Computed values

When Cu3SnO5 (P1) is calculated with r2SCAN+rVV10, the calculated density is 6.45 g/cm³, the formation energy with respect to competing phases is 170 meV atom⁻¹ and the crystal binding energy relative to isolated atoms is 4.36 eV per atom.

We ran DD-r2SCANH on monoclinic Ca$_2$(C$_2$O$_4$)(O$_2$) (C2/m) and found that its computed E$_g$ is 5.78 eV.

We ran r²SCAN on tetragonal MnAl$_3$N$_4$(101) surface (P$\bar{4}$m2) and found that its specific surface energy is 2.10 J m-2.

When NiSc2O5 (C2/m) is calculated with r2SCAN+U, the calculated density is 4.42 g/cm³ and the formation energy with respect to competing phases is 61 meV atom⁻¹.